* CdMnS2 [R3m], (11-20) surface, 4.1 Å film: DFT-PBEsol (remark: not the ground state) largest local spin magnetic moment μ_spin 4.160 μ_B